Relaxed structures from a DFT study of As on N's site at the threading edge (a-type) dislocation in AlN (P63mc)

They can include metastable forms and reference structures, such as a clean host or a free molecule. Learned potentials proposed many of the starting structures, and made any amorphous part.

The defect in the dipole's cell (Al340AsN339), relaxed in r2SCAN:
680
Lattice="26.4386 0 -0.0002 1.6211 26.9622 -0.0001 0 0 9.9566" pbc="T T T"
Al 18.922 0.201 0
Al 15.597 0.385 0.003
Al 12.281 0.583 0
Al 17.62 8.264 -0.001
Al 14.631 8.432 0
Al 19.205 10.936 0.002
Al 16.257 11.103 0.005
Al 13.351 11.333 0
Al 20.721 13.602 -0.001
Al 17.789 13.779 0.013
Al 14.875 13.998 0.011
Al 11.952 14.207 0.001
Al 22.275 16.195 0.024
Al 19.343 16.447 0.023
Al 16.416 16.669 0.032
Al 13.468 16.861 0.014
Al 18.065 19.339 0.04
Al 15.073 19.514 0.03
Al 12.038 19.633 0.009
Al 16.909 22.116 0.027
Al 13.725 22.264 0.013
Al 22.174 24.419 0.004
Al 18.773 24.65 0.014
Al 15.465 24.836 0.019
Al 12.214 24.966 0.003
Al 20.893 19.214 0.253
Al 20.102 21.975 0.258
N 21.59 20.949 0.629
Al 23.297 20.39 1.107
N 24.387 21.884 1.697
N 8.979 9.06 1.824
N 26.57 13.796 1.846
N 25.035 16.451 1.797
N 1.51 16.699 1.836
N 26.312 19.339 1.778
N 2.877 19.525 1.84
N 22.199 0.148 1.899
N 18.924 0.171 1.92
N 25.526 0.289 1.89
N 15.592 0.368 1.918
N 2.409 0.457 1.89
N 5.718 0.619 1.898
N 12.28 0.564 1.915
N 8.998 0.674 1.907
N 20.576 2.812 1.902
N 23.815 2.833 1.895
N 17.333 2.885 1.91
N 0.664 2.958 1.893
N 3.981 3.129 1.896
N 14.03 3.068 1.911
N 7.336 3.325 1.904
N 10.681 3.294 1.91
N 19.014 5.505 1.901
N 22.192 5.474 1.894
N 25.384 5.526 1.891
N 15.812 5.62 1.909
N 2.179 5.666 1.894
N 12.532 5.838 1.915
N 5.479 5.889 1.905
N 8.989 6.25 1.937
N 20.659 8.176 1.89
N 23.723 8.18 1.882
N 17.615 8.266 1.895
N 26.777 8.283 1.877
N 14.624 8.444 1.893
N 3.335 8.484 1.873
N 11.747 8.726 1.867
N 6.203 8.776 1.853
N 19.205 10.936 1.888
N 22.186 10.872 1.877
N 25.172 10.938 1.865
N 1.676 11.138 1.864
N 16.262 11.112 1.895
N 4.58 11.391 1.862
N 13.363 11.355 1.887
N 7.482 11.626 1.856
N 10.475 11.611 1.865
N 20.706 13.593 1.875
N 23.659 13.585 1.853
N 17.785 13.772 1.899
N 3.045 14.041 1.855
N 14.886 14.018 1.901
N 5.979 14.242 1.862
N 11.965 14.228 1.885
N 8.975 14.306 1.871
N 22.171 16.212 1.871
N 19.273 16.395 1.895
N 16.4 16.689 1.923
N 4.463 16.886 1.856
N 13.465 16.879 1.901
N 7.463 16.982 1.871
N 10.478 16.979 1.885
N 17.955 19.35 1.926
N 15.021 19.535 1.917
N 5.911 19.637 1.867
N 12.018 19.643 1.899
N 8.97 19.678 1.884
N 16.796 22.127 1.927
N 27.512 22.083 1.855
N 4.244 22.239 1.869
N 7.403 22.324 1.884
N 10.551 22.335 1.899
N 13.686 22.268 1.914
N 22.161 24.368 1.931
N 25.587 24.579 1.884
N 18.741 24.653 1.927
N 2.476 24.761 1.876
N 15.453 24.826 1.927
N 5.749 24.909 1.886
N 8.985 24.983 1.898
N 12.208 24.955 1.911
N 20.719 18.954 2.084
N 19.79 21.998 2.164
Al 26.567 15.591 2.427
Al 3.038 15.833 2.45
Al 25.013 18.21 2.44
Al 1.436 18.495 2.41
Al 25.977 21.102 2.385
Al 2.705 21.298 2.438
Al 23.956 23.591 2.404
Al 27.309 23.862 2.436
Al 18.945 1.989 2.486
Al 22.196 1.964 2.476
Al 25.485 2.083 2.472
Al 2.356 2.246 2.473
Al 15.644 2.163 2.491
Al 5.687 2.421 2.477
Al 12.321 2.367 2.49
Al 9.002 2.487 2.483
Al 20.596 4.612 2.483
Al 23.797 4.633 2.477
Al 0.592 4.748 2.476
Al 17.39 4.687 2.488
Al 3.87 4.915 2.479
Al 14.132 4.858 2.492
Al 7.239 5.118 2.499
Al 10.792 5.081 2.512
Al 19.108 7.302 2.49
Al 22.193 7.27 2.482
Al 25.284 7.322 2.478
Al 16.052 7.414 2.495
Al 1.913 7.454 2.478
Al 4.903 7.65 2.482
Al 13.057 7.606 2.496
Al 10.221 7.914 2.495
Al 7.71 7.952 2.496
Al 20.679 9.965 2.486
Al 23.7 9.97 2.476
Al 17.682 10.059 2.494
Al 26.703 10.078 2.47
Al 14.731 10.242 2.493
Al 3.212 10.281 2.469
Al 6.108 10.546 2.471
Al 11.832 10.505 2.484
Al 8.973 10.758 2.476
Al 22.184 12.649 2.477
Al 19.202 12.714 2.494
Al 25.172 12.721 2.461
Al 1.659 12.936 2.456
Al 16.265 12.903 2.5
Al 13.36 13.144 2.493
Al 4.569 13.177 2.463
Al 7.489 13.374 2.476
Al 10.45 13.361 2.486
Al 20.678 15.346 2.5
Al 23.677 15.348 2.452
Al 17.762 15.546 2.513
Al 14.872 15.81 2.508
Al 5.983 16.015 2.467
Al 11.944 16.001 2.495
Al 8.967 16.074 2.481
Al 22.147 17.934 2.507
Al 16.423 18.486 2.527
Al 4.42 18.669 2.453
Al 13.487 18.663 2.506
Al 7.449 18.761 2.472
Al 10.483 18.759 2.488
Al 21.087 20.712 2.541
Al 15.196 21.317 2.512
Al 5.845 21.418 2.461
Al 12.097 21.427 2.493
Al 8.977 21.462 2.478
Al 17.042 23.904 2.507
Al 4.149 24.02 2.457
Al 7.381 24.112 2.471
Al 10.586 24.124 2.484
Al 13.794 24.055 2.497
Al 22.185 26.233 2.477
Al 18.827 26.435 2.498
Al 25.516 26.373 2.46
Al 2.408 26.545 2.463
Al 15.516 26.62 2.496
Al 5.715 26.7 2.469
Al 8.987 26.781 2.478
Al 12.236 26.754 2.487
Al 19.211 18.131 2.551
N 23.47 19.248 2.551
Al 18.213 21.115 2.589
Al 20.321 23.734 2.563
N 10.255 7.828 4.35
N 7.682 7.854 4.346
N 8.973 10.728 4.333
N 25.186 12.694 4.344
N 1.684 12.902 4.345
N 4.588 13.153 4.35
N 23.682 15.299 4.321
N 26.609 15.53 4.313
N 3.06 15.812 4.339
N 22.103 17.8 4.343
N 25.123 18.078 4.298
N 1.47 18.482 4.303
N 4.435 18.661 4.347
N 25.945 21.094 4.313
N 2.694 21.304 4.345
N 23.945 23.646 4.343
N 18.942 2.007 4.398
N 22.197 1.987 4.388
N 25.486 2.113 4.379
N 15.644 2.181 4.404
N 2.356 2.275 4.382
N 5.69 2.446 4.391
N 12.317 2.389 4.405
N 9.002 2.508 4.398
N 20.596 4.624 4.387
N 23.796 4.649 4.381
N 17.392 4.699 4.394
N 0.588 4.767 4.379
N 3.864 4.935 4.385
N 14.136 4.875 4.399
N 7.248 5.145 4.397
N 10.771 5.115 4.403
N 19.111 7.298 4.382
N 22.192 7.27 4.375
N 25.278 7.321 4.369
N 1.898 7.446 4.364
N 16.065 7.403 4.383
N 4.871 7.622 4.36
N 13.088 7.579 4.375
N 17.673 10.041 4.382
N 20.674 9.952 4.375
N 23.7 9.959 4.363
N 26.709 10.06 4.357
N 14.725 10.22 4.382
N 3.221 10.256 4.356
N 6.114 10.515 4.35
N 11.828 10.475 4.366
N 22.177 12.627 4.362
N 19.18 12.687 4.381
N 16.248 12.881 4.389
N 13.346 13.122 4.381
N 10.443 13.341 4.361
N 7.498 13.353 4.35
N 20.645 15.297 4.374
N 17.746 15.53 4.401
N 14.86 15.79 4.396
N 5.997 15.999 4.352
N 11.937 15.986 4.379
N 8.97 16.062 4.364
N 19.215 18.123 4.405
N 16.433 18.468 4.42
N 13.492 18.654 4.399
N 7.455 18.757 4.365
N 10.487 18.754 4.381
N 15.235 21.316 4.428
N 5.843 21.426 4.366
N 12.111 21.431 4.4
N 8.981 21.468 4.382
N 17.062 23.91 4.432
N 27.3 23.885 4.353
N 4.146 24.041 4.368
N 7.383 24.128 4.38
N 10.59 24.138 4.393
N 13.802 24.066 4.41
N 22.185 26.263 4.399
N 18.835 26.444 4.418
N 25.516 26.415 4.372
N 2.407 26.575 4.374
N 15.518 26.638 4.411
N 5.717 26.726 4.382
N 8.989 26.802 4.39
N 12.237 26.772 4.401
Al 23.517 18.935 4.513
N 21.397 20.701 4.472
N 18.325 21.087 4.489
N 20.39 23.734 4.46
Al 5.463 5.898 4.939
Al 8.981 6.307 4.867
Al 8.976 9.002 4.946
Al 26.597 13.764 4.941
Al 3.061 14.02 4.944
Al 25.08 16.358 4.929
Al 1.519 16.679 4.918
Al 4.471 16.87 4.948
Al 20.778 18.911 4.855
Al 26.343 19.293 4.913
Al 2.878 19.508 4.939
Al 27.509 22.095 4.921
Al 4.236 22.246 4.948
Al 25.61 24.636 4.938
Al 2.476 24.786 4.949
Al 18.921 0.2 4.975
Al 22.203 0.185 4.963
Al 25.532 0.326 4.955
Al 15.595 0.386 4.987
Al 2.41 0.487 4.958
Al 5.719 0.641 4.963
Al 12.28 0.583 4.979
Al 8.997 0.692 4.97
Al 20.576 2.832 4.969
Al 17.331 2.908 4.974
Al 23.819 2.86 4.962
Al 0.665 2.987 4.959
Al 14.03 3.09 4.974
Al 3.979 3.156 4.959
Al 7.335 3.348 4.958
Al 10.68 3.32 4.964
Al 19.018 5.514 4.971
Al 22.193 5.486 4.966
Al 25.381 5.542 4.959
Al 15.82 5.629 4.97
Al 2.169 5.68 4.954
Al 12.542 5.845 4.952
Al 20.66 8.172 4.973
Al 23.724 8.179 4.965
Al 17.617 8.256 4.979
Al 26.775 8.279 4.96
Al 14.629 8.427 4.979
Al 3.329 8.47 4.96
Al 6.207 8.739 4.955
Al 11.743 8.691 4.966
Al 19.196 10.915 4.983
Al 22.187 10.858 4.97
Al 25.181 10.925 4.958
Al 1.689 11.117 4.953
Al 16.251 11.091 4.985
Al 13.349 11.331 4.978
Al 4.592 11.368 4.955
Al 7.49 11.597 4.961
Al 10.46 11.581 4.969
Al 20.692 13.554 4.99
Al 23.672 13.556 4.955
Al 17.769 13.75 4.995
Al 14.867 13.994 4.989
Al 5.99 14.223 4.957
Al 11.948 14.207 4.979
Al 8.972 14.29 4.967
Al 22.171 16.123 4.959
Al 19.27 16.371 5.026
Al 16.387 16.663 5.004
Al 13.454 16.861 4.994
Al 7.464 16.971 4.963
Al 10.472 16.968 4.977
Al 15.032 19.519 5.016
Al 5.912 19.631 4.957
Al 12.021 19.636 4.991
Al 8.971 19.674 4.972
Al 20.022 21.917 4.962
Al 16.859 22.12 5.05
Al 7.402 22.332 4.964
Al 10.556 22.341 4.98
Al 13.706 22.27 5.001
Al 22.164 24.435 4.974
Al 18.764 24.65 5.022
Al 15.462 24.837 4.994
Al 5.748 24.928 4.958
Al 8.986 24.998 4.969
Al 12.21 24.968 4.982
Al 17.976 19.307 5.072
Al 24.489 22.018 5.058
N 23.473 19.296 6.359
Al 21.852 20.593 6.476
N 20.834 19.04 6.722
N 11.748 8.725 6.845
N 6.203 8.776 6.831
N 8.98 9.06 6.803
N 25.171 10.944 6.843
N 1.675 11.142 6.843
N 4.58 11.391 6.84
N 7.482 11.626 6.834
N 10.476 11.611 6.843
N 23.658 13.596 6.829
N 26.569 13.811 6.828
N 3.045 14.042 6.833
N 5.98 14.242 6.84
N 22.189 16.238 6.813
N 25.025 16.465 6.784
N 1.509 16.705 6.81
N 4.464 16.886 6.834
N 26.36 19.372 6.768
N 2.876 19.522 6.826
N 5.914 19.636 6.847
N 27.509 22.103 6.807
N 4.242 22.239 6.844
N 25.607 24.615 6.844
N 18.928 0.172 6.893
N 22.203 0.158 6.881
N 15.608 0.345 6.899
N 25.533 0.301 6.865
N 2.411 0.46 6.867
N 5.72 0.619 6.876
N 12.287 0.555 6.894
N 9.001 0.672 6.886
N 20.575 2.813 6.88
N 23.817 2.837 6.874
N 17.333 2.885 6.888
N 0.666 2.962 6.87
N 3.982 3.13 6.874
N 14.035 3.061 6.891
N 7.337 3.324 6.882
N 10.683 3.291 6.888
N 19.013 5.506 6.88
N 22.191 5.476 6.873
N 25.384 5.529 6.87
N 15.812 5.62 6.888
N 2.18 5.668 6.872
N 12.534 5.837 6.894
N 5.479 5.89 6.883
N 8.988 6.25 6.915
N 20.659 8.178 6.869
N 23.723 8.183 6.86
N 17.616 8.27 6.875
N 26.777 8.286 6.855
N 14.625 8.446 6.872
N 3.335 8.486 6.852
N 19.208 10.944 6.871
N 22.187 10.877 6.855
N 16.266 11.119 6.875
N 13.365 11.357 6.865
N 20.713 13.611 6.87
N 17.796 13.793 6.883
N 14.889 14.022 6.878
N 11.968 14.23 6.863
N 8.976 14.306 6.85
N 19.312 16.448 6.907
N 16.415 16.694 6.894
N 13.475 16.881 6.881
N 7.465 16.982 6.85
N 10.482 16.98 6.865
N 15.066 19.528 6.903
N 12.037 19.641 6.881
N 8.977 19.677 6.864
N 20.267 21.837 6.865
N 24.326 21.963 6.851
N 16.936 22.097 6.946
N 7.407 22.323 6.863
N 10.565 22.331 6.88
N 13.731 22.256 6.902
N 22.194 24.407 6.896
N 18.799 24.581 6.931
N 2.479 24.766 6.855
N 15.475 24.807 6.904
N 5.75 24.908 6.864
N 12.217 24.948 6.89
N 8.989 24.981 6.877
N 18.038 19.346 6.953
Al 22.289 18.054 7.102
Al 24.924 18.329 7.258
Al 26.702 10.081 7.448
Al 3.212 10.283 7.448
Al 6.108 10.546 7.45
Al 25.171 12.73 7.438
Al 1.657 12.943 7.435
Al 4.569 13.178 7.442
Al 23.677 15.367 7.434
Al 26.556 15.619 7.419
Al 3.035 15.836 7.426
Al 5.984 16.015 7.446
Al 1.428 18.493 7.419
Al 4.421 18.669 7.433
Al 25.98 21.115 7.362
Al 2.697 21.302 7.413
Al 5.845 21.419 7.439
Al 23.964 23.694 7.417
Al 27.312 23.873 7.416
Al 4.15 24.021 7.435
Al 7.383 24.111 7.449
Al 25.528 26.394 7.441
Al 2.411 26.551 7.441
Al 5.717 26.7 7.447
Al 18.943 1.988 7.464
Al 22.196 1.971 7.456
Al 15.651 2.15 7.469
Al 25.489 2.091 7.451
Al 2.358 2.248 7.451
Al 5.688 2.421 7.455
Al 12.325 2.361 7.468
Al 9.004 2.485 7.462
Al 20.595 4.614 7.462
Al 23.797 4.637 7.456
Al 17.39 4.686 7.467
Al 0.593 4.751 7.454
Al 3.871 4.915 7.457
Al 14.135 4.855 7.471
Al 7.24 5.118 7.477
Al 10.795 5.078 7.49
Al 19.108 7.304 7.468
Al 22.192 7.272 7.461
Al 25.284 7.325 7.456
Al 16.053 7.416 7.474
Al 1.913 7.456 7.457
Al 13.058 7.606 7.474
Al 4.903 7.651 7.46
Al 10.221 7.914 7.474
Al 7.71 7.952 7.474
Al 20.681 9.969 7.466
Al 23.7 9.974 7.454
Al 17.685 10.065 7.474
Al 14.735 10.246 7.472
Al 11.834 10.505 7.462
Al 8.974 10.759 7.454
Al 19.209 12.729 7.477
Al 22.19 12.655 7.457
Al 16.275 12.916 7.478
Al 13.365 13.147 7.471
Al 7.49 13.375 7.454
Al 10.453 13.362 7.464
Al 20.716 15.385 7.479
Al 17.795 15.584 7.494
Al 14.889 15.816 7.483
Al 11.952 16.003 7.472
Al 8.971 16.075 7.459
Al 19.42 18.239 7.51
Al 16.492 18.486 7.509
Al 13.517 18.665 7.484
Al 7.453 18.761 7.451
Al 10.495 18.76 7.467
Al 18.515 21.107 7.504
Al 15.276 21.307 7.494
Al 12.122 21.425 7.473
Al 8.985 21.461 7.456
Al 20.451 23.614 7.487
Al 17.075 23.889 7.497
Al 13.809 24.047 7.477
Al 10.592 24.122 7.463
Al 22.183 26.248 7.462
Al 18.854 26.398 7.475
Al 15.526 26.606 7.474
Al 12.241 26.749 7.466
Al 8.989 26.78 7.456
N 25.125 18.107 9.111
N 26.093 21.124 9.247
N 25.278 7.322 9.347
N 1.899 7.446 9.342
N 4.872 7.623 9.338
N 10.256 7.829 9.328
N 7.683 7.854 9.324
N 23.7 9.96 9.342
N 26.711 10.058 9.334
N 3.221 10.258 9.334
N 6.114 10.515 9.328
N 11.831 10.477 9.344
N 8.974 10.728 9.311
N 22.184 12.635 9.34
N 25.193 12.687 9.321
N 1.684 12.906 9.323
N 4.588 13.154 9.328
N 10.447 13.342 9.339
N 7.5 13.354 9.329
N 23.712 15.28 9.301
N 26.609 15.543 9.302
N 3.06 15.814 9.316
N 5.999 16 9.33
N 8.975 16.063 9.343
N 1.451 18.483 9.307
N 4.433 18.662 9.326
N 7.459 18.757 9.343
N 2.723 21.313 9.322
N 5.853 21.427 9.343
N 23.978 23.744 9.328
N 27.311 23.899 9.34
N 4.152 24.045 9.347
N 18.942 2.008 9.377
N 22.197 1.988 9.367
N 25.489 2.118 9.359
N 15.646 2.18 9.38
N 2.358 2.277 9.36
N 5.691 2.447 9.369
N 12.318 2.389 9.382
N 9.003 2.508 9.376
N 20.596 4.625 9.365
N 17.393 4.7 9.372
N 23.796 4.65 9.359
N 0.589 4.769 9.357
N 3.865 4.936 9.363
N 14.138 4.876 9.377
N 7.249 5.145 9.375
N 10.772 5.115 9.38
N 19.112 7.301 9.36
N 22.191 7.272 9.354
N 16.067 7.408 9.362
N 13.09 7.582 9.353
N 20.676 9.959 9.353
N 17.681 10.054 9.361
N 14.731 10.227 9.36
N 19.204 12.723 9.36
N 16.267 12.901 9.367
N 13.354 13.125 9.359
N 20.74 15.391 9.355
N 17.807 15.58 9.38
N 14.887 15.797 9.375
N 11.948 15.988 9.358
N 19.486 18.261 9.408
As 22.963 18.427 9.399
N 16.513 18.471 9.399
N 13.524 18.654 9.376
N 10.499 18.754 9.359
N 18.495 21.137 9.443
N 15.275 21.309 9.397
N 12.125 21.428 9.376
N 8.989 21.467 9.359
N 20.411 23.684 9.428
N 17.069 23.916 9.41
N 7.386 24.129 9.358
N 10.594 24.136 9.371
N 13.81 24.063 9.388
N 22.178 26.261 9.387
N 18.844 26.443 9.386
N 25.528 26.429 9.356
N 2.412 26.583 9.353
N 15.52 26.636 9.388
N 5.72 26.728 9.36
N 8.991 26.801 9.369
N 12.239 26.77 9.379
Al 8.981 6.307 9.844
Al 26.285 19.321 9.845
Al 24.522 22.005 9.752
Al 22.204 0.183 9.938
Al 25.537 0.332 9.936
Al 2.413 0.489 9.937
Al 5.721 0.642 9.941
Al 8.999 0.692 9.948
Al 20.576 2.833 9.947
Al 23.819 2.86 9.94
Al 0.666 2.989 9.938
Al 3.98 3.157 9.937
Al 7.336 3.349 9.936
Al 10.68 3.32 9.942
Al 19.018 5.517 9.949
Al 22.192 5.487 9.944
Al 25.381 5.542 9.937
Al 15.821 5.631 9.947
Al 2.17 5.68 9.932
Al 12.543 5.846 9.93
Al 5.463 5.899 9.916
Al 23.723 8.181 9.943
Al 26.776 8.279 9.938
Al 3.329 8.47 9.937
Al 6.207 8.739 9.933
Al 11.744 8.693 9.944
Al 8.977 9.002 9.925
Al 22.188 10.864 9.948
Al 25.184 10.922 9.936
Al 1.688 11.12 9.93
Al 4.592 11.369 9.933
Al 7.491 11.598 9.939
Al 10.462 11.582 9.947
Al 23.683 13.55 9.934
Al 26.594 13.771 9.915
Al 3.061 14.022 9.922
Al 5.991 14.223 9.935
Al 8.974 14.29 9.945
Al 25.074 16.416 9.864
Al 1.52 16.682 9.901
Al 4.472 16.871 9.925
Al 7.467 16.971 9.941
Al 2.873 19.515 9.91
Al 5.913 19.631 9.933
Al 8.977 19.673 9.949
Al 27.547 22.104 9.907
Al 4.251 22.249 9.926
Al 7.408 22.331 9.941
Al 25.613 24.648 9.932
Al 2.482 24.793 9.926
Al 5.752 24.93 9.936
Al 8.989 24.998 9.947
Al 17.331 2.909 9.952
Al 14.031 3.09 9.951
Al 20.66 8.177 9.951
Al 10.478 16.967 9.955
Al 10.564 22.338 9.955
